First-principles data

hexagonal MoW$_{2}$TaS$_{8}$ (space group P-6m2, hexagonal), neutral Va$_\text{S}$ (site 3 of 4), supercell of 36 atoms by GFN1-xTB (tight binding) => density of states within about 0.4 eV of the Fermi level 0.236 states/eV per atom
tetragonal ordered Ba$_{2}$ScTa$_{0.5}$Nb$_{0.5}$O$_{6}$ (space group I4/mmm, tetragonal) by LDA (remark: doubtful) => hole mass (harmonic mean over directions) 1.666 m_e
rhombohedral Sn$_{2}$PbAu$_{2}$Mg(11-20) slab (space group R3m, rhombohedral), 6.9 Å thin film by MACE-MPA-0 (machine-learned potential) => surface energy 0.5 J/m2
In3P2As (space group Pmm2), neutral As interstitial, 24-atom cell by LDA (remark: doubtful: the moment doesn't fit the electron count, so bands are partly filled on this k-mesh) => net spin moment of the cell 0.513 μB, largest spin moment on one atom 0.088 μB
trigonal ZnIr$_{2}$Si$_{2}$(0001) slab (space group P-3m1, trigonal), 11.0 Å thin film by WC => density of states within about 0.2 eV of the Fermi level 0.303 states/eV per atom
GaAlN2 (space group Pmc21), (010) surface, 16.5 Å film by r2SCAN (remark: doubtful: it includes the strain energy of another functional's geometry) => surface energy 1.9 J/m2
hexagonal La2O3 (space group P-3m1), (11-20) surface, 3.9 Å film by r2SCAN => electron affinity 1.0 eV; vs experiment: La2O3 (P-3m1): electron affinity 1.9 eV
monoclinic ReMoSe$_{4}$ (space group Cm, monoclinic), free-standing 2D crystal, number of layers: 1 by LDA (remark: doubtful: it includes the strain energy of another functional's geometry) => energy of formation -0.3 eV/atom
orthorhombic ordered Ga$_{0.125}$Al$_{0.875}$ (space group Cmmm, orthorhombic), Sn$_\text{Ga}$, sublattice concentration 1/4 by PBEsol => substitution energy 0.5 eV
Ti3SnSe8 (space group P-3m1), sheet, 1 layer by PBE+D3(BJ) => mean distance to the nearest neighbour 2.580 Å, height between the outermost atoms 3.147 Å, lattice constant a 7.207 Å
rhombohedral ordered YInAl$_{0.5}$Ga$_{1.5}$O$_{6}$ (space group R3, rhombohedral) by SevenNet-l3i5+D3(BJ) (machine-learned potential) => elastic constant C44 65.67 GPa, highest zone-centre vibration of the computed cell 660.4 cm⁻¹, energy of mixing from YInGa2O6 and YInAl2O6 in the R3 structure 1.563 meV/atom, Poisson's ratio (Hill average) 0.324, longitudinal speed of sound in a polycrystal 6.623 km/s, transverse speed of sound in a polycrystal 3.378 km/s
tetragonal Sc$_{2}$Sr$_{3}$S$_{6}$ (space group I4/mmm, tetragonal) by PBE => mean electron mass 0.99 m_e
MnP-type PdSi (space group Pnma), Al substituting for Si, 1 in 16 by PBEsol => density of states within about 0.4 eV of the Fermi level 0.259 states/eV per atom
cubic IrRu$_{3}$ (space group Pm-3m, cubic) by PET-OMAD-S (machine-learned potential) => shear modulus (Hill average) 234.6 GPa, Young's modulus (Hill average) 568.9 GPa, energy of mixing from Ir and Ru in the Fm-3m structure -47.81 meV/atom, Poisson's ratio (Hill average) 0.212, longitudinal speed of sound in a polycrystal 6.499 km/s, transverse speed of sound in a polycrystal 3.927 km/s
rhombohedral ordered AlP$_{0.5}$As$_{0.5}$ (space group R3m, rhombohedral), neutral As$_\text{i}$, supercell size: 28 atoms, reference: pure elements by SevenNet-0 (machine-learned potential) => defect formation energy 2.6 eV
S-Al$_{2}$CuMg(001) slab, 14.1 Å thin film by PBEsol => surface energy 1.6 J/m2
rock-salt PbTe, Sb$_\text{Pb}$, 12.5% Sb doping by PBE (remark: doubtful: the moment doesn't fit the electron count, so bands are partly filled on this k-mesh) => computed widest gap near the Fermi level 0.268 eV, computed gap between filled and empty levels 0.000 eV; vs experiment: undoped PbTe (Fm-3m): band gap 0.32 eV (direct)
W2Mo2Ge3Si5 (space group Pm), neutral Ge-on-Mo antisite (next to 3 Ge and 7 Si), 24-atom cell by r2SCAN => density of states within about 0.4 eV of the Fermi level 0.293 states/eV per atom
rhombohedral Al$_{2}$CTe (space group R3m, rhombohedral) by SevenNet-0 (machine-learned potential) (remark: without LO-TO splitting) => top optical phonon 672 cm-1
monoclinic ordered GeS$_{0.5}$Te$_{0.5}$(010) slab (space group Cm, monoclinic), 8.0 Å thin film by HSE06@PBE => ionization energy 5.0 eV
Li4Mg2PbSn (space group R-3m), neutral Sn vacancy, 32-atom cell by MS2 => density of states within about 0.4 eV of the Fermi level 0.256 states/eV per atom
orthorhombic TiZrNbN$_{3}$ (space group Fmm2, orthorhombic) by RPBE => volume 11 Å³/atom
rhombohedral ordered Sn$_{0.5}$Ge$_{0.5}$Se$_{0.5}$Te$_{0.5}$(11-20) slab (space group R3m, rhombohedral), 6.3 Å thin film by HSE06@PBE => computed smallest direct gap 1.297 eV
hexagonal WSeTe (space group P6$_{3}$mc, hexagonal), free-standing 2D crystal, 3 layers thick by r2SCAN (remark: doubtful) => ionization energy 3.4 eV
tetragonal Al$_{2}$CuNi(110) slab (space group P4/mmm, tetragonal), 8.3 Å thin film by PBEsol => work function 4.8 eV
trigonal ordered Sn$_{0.5}$Ge$_{0.5}$ (space group P3m1, trigonal), In$_\text{Sn}$ (site 2 of 3), sublattice concentration 1/12 by PBEsol => density of states within about 0.4 eV of the Fermi level 0.158 states/eV per atom
orthorhombic AlAgSeS (space group I2$_{1}$2$_{1}$2$_{1}$, orthorhombic) by LDA (remark: doubtful) => hole mass (harmonic mean over directions) 0.499 m_e
cubic PtZrSi (space group F-43m, cubic) by PBE (remark: doubtful: it includes the strain energy of another functional's geometry) => energy of formation -1.0 eV/atom
B19 AuTi(110) slab, 3.6 Å thin film by r2SCAN => net moment 0.8 μB/atom
zeta-Nb$_{4}$C$_{3}$ by PBEsol => lattice constant a 3.121 Å, lattice constant c 30.41 Å, density 7.918 g/cm³, mean distance to the nearest neighbour 2.180 Å, shortest distance between two atoms 2.148 Å; vs experiment: a = 3.14, c = 30.1 Å (laitakarite type)
AlN, (11-20) film, about 11 Å thick, with Ga for the outermost Al by PBE => electron affinity 3.5 eV
monoclinic Ta$_{2}$ScYO$_{8}$ (space group P2, monoclinic), neutral Y$_\text{i}$, supercell of 24 atoms by PBEsol => computed widest gap near the Fermi level 1.933 eV, computed gap between filled and empty levels 0.207 eV